First-principles data

La8PtUTa6O32 [P1, No. 1] / r2SCAN meta-GGA / net magnetization 0.00 μB per atom
SrCaEr6Ir14Si14 [P4mm, No. 99] / r2SCAN meta-GGA (remark: 4f moments left out) / net magnetization 0.00 μB per atom